First-principles data

Task: estimate the r²SCAN result for a (110) slab of Sc5GeS4 (t_film ≈ 12 Å, surface ∥ parent {210}_cubic, outermost Sc → Y).
Answer: vacuum work function 2.1 eV

Task: estimate the BLYP result for the (100) MoCo2Pt surface [I-4m2, tetragonal] (3.7 Å thick).
Answer: vacuum work function 4.1 eV

Q: What does r²SCAN give for the (100) surface of Ca6Zn5Sn [Immm] (7.7 Å film)?
A: The vacuum work function is 3.2 eV.

Task: estimate the r²SCAN result for the (100) Be2SnSiP4 surface [I-4, tetragonal] (7.8 Å thick).
Answer: vacuum work function 5.1 eV

Q: What does PBEsol give for a (10-10) slab of Sr6Pt2Pd (thickness ≈ 13 Å, indices referred to the ordered cell, Au substituted for the outermost Pt)?
A: The vacuum work function is 2.8 eV.

Q: What does r²SCAN give for the (010) Pb4Cd2S3Se3 surface [C2/m, monoclinic] (6.2 Å thick)?
A: The vacuum work function is 4.4 eV.

Task: estimate the HSE06 result for the (11-20) Na2Ta2SeS3 surface [P3m1, trigonal] (8.5 Å thick).
Answer: vacuum work function 3.5 eV

Q: What does rVV10 give for an isolated sheet of Hf2SeTe3 [Pm, monoclinic] (N = 2 layers)?
A: The vacuum work function is 4.9 eV.

Task: estimate the optB88-vdW result for the (10-10) LaAg2Sn surface [P63/mmc, hexagonal] (12.4 Å thick).
Answer: vacuum work function 3.5 eV

Task: estimate the GAM result for the (0001) Mg4Pt3 surface [R-3m, rhombohedral] (7.1 Å thick).
Answer: vacuum work function 3.2 eV

Q: What does vdW-DF3-opt2 give for an isolated sheet of Nb3Te2 [I4/mmm, tetragonal] (N = 2 layers)?
A: The vacuum work function is 4.0 eV.

Task: estimate the r²SCAN+SOC result for S substituting for Te (next to 1 Ge and 2 Sb) in a sheet of GeSbTe3 (4.17% S) (remark: doubtful).
Answer: vacuum work function 5.0 eV

Task: estimate the LDA result for the (100) IrAl3 surface [Pnma, orthorhombic] (10.6 Å thick).
Answer: vacuum work function 4.9 eV

Q: What does r²SCAN give for a (10-10) film of Mg2Co3Ga (about 8 Å thick (on the ordered crystal's own axes), with Ru for the outermost Co) (remark: doubtful)?
A: The vacuum work function is 3.9 eV.

Task: estimate the PBEsol result for the (101) HfCuGe2 surface [P4/nmm, tetragonal] (6.9 Å thick).
Answer: vacuum work function 4.9 eV

Q: What does LDA give for the (100) BaCoRhGe2 surface [I-4m2, tetragonal] (6.1 Å thick)?
A: The vacuum work function is 3.2 eV.